{"formula": "FeCo₂Ni", "sg": "P4/mmm", "xc": "r2SCAN meta-GGA", "principal component of the electric field gradient at the iron site [×10²¹ V/m²]": -1.19, "EFG asymmetry parameter η at the Fe site": 0.00, "principal component of the electric field gradient at the cobalt site [×10²¹ V/m²]": 2.09, "EFG asymmetry parameter η at the Co site": 0.81, "magnitude of C_Q(Co) [MHz]": 21.3, "max. NQR freq. (Co) [MHz]": 4.23}
{"formula": "MgAlF5·2H2O", "sg": "Imma", "xc": "r2SCAN meta-GGA", "principal component of the electric field gradient at the hydrogen site [×10²¹ V/m²]": 3.84, "EFG asymmetry parameter η at the H site": 0.15, "magnitude of C_Q(H) [MHz]": 0.265, "max. NQR freq. (H) [MHz]": 0.209}
{"formula": "La₅Ir₂Sn", "sg": "I4/mcm", "xc": "r2SCAN meta-GGA", "principal component of the electric field gradient at the tin site [×10²¹ V/m²]": -3.69, "EFG asymmetry parameter η at the Sn site": 0.00}
{"formula": "Nb5Ga", "sg": "Cmmm", "xc": "r2SCAN meta-GGA", "principal component of the electric field gradient at the gallium site [×10²¹ V/m²]": -1.79, "EFG asymmetry parameter η at the Ga site": 0.87, "magnitude of C_Q(Ga) [MHz]": 7.42, "max. NQR freq. (Ga) [MHz]": 4.15}
{"formula": "Ta₂V₄W₅", "sg": "P1̄", "xc": "r2SCAN meta-GGA", "principal component of the electric field gradient at the tantalum site [×10²¹ V/m²]": -9.21, "EFG asymmetry parameter η at the Ta site": 0.56, "magnitude of C_Q(Ta) [MHz]": 706, "max. NQR freq. (Ta) [MHz]": 146}
{"formula": "FeVSe₂", "sg": "P2₁/c", "xc": "r2SCAN+rVV10", "principal component of the electric field gradient at the iron site [×10²¹ V/m²]": 5.37, "EFG asymmetry parameter η at the Fe site": 0.43, "principal component of the electric field gradient at the vanadium site [×10²¹ V/m²]": -4.03, "EFG asymmetry parameter η at the V site": 0.90, "magnitude of C_Q(V) [MHz]": 5.07, "max. NQR freq. (V) [MHz]": 0.992}
{"formula": "C₆H₁₂CaO₁₂S₂", "sg": "P1̄", "xc": "r2SCAN+rVV10", "principal component of the electric field gradient at the calcium site [×10²¹ V/m²]": -1.84, "EFG asymmetry parameter η at the Ca site": 0.61, "magnitude of C_Q(Ca) [MHz]": 1.82, "max. NQR freq. (Ca) [MHz]": 0.375}
{"formula": "CuSnGeTe₃", "sg": "P2₁/m", "xc": "r2SCAN+rVV10", "principal component of the electric field gradient at the copper site [×10²¹ V/m²]": -2.71, "EFG asymmetry parameter η at the Cu site": 0.85, "magnitude of C_Q(Cu) [MHz]": 14.4, "max. NQR freq. (Cu) [MHz]": 8.02, "principal component of the electric field gradient at the tin site [×10²¹ V/m²]": -4.05, "EFG asymmetry parameter η at the Sn site": 0.33}